Calculated properties

the 180° domain wall on (110) in tetragonal BaTiO3, with a and b clamped to SrTiO3 by r²SCAN+rVV10 (remark: this method missed its lab check) => domain wall width 2ξ from a tanh fit 3.1 Å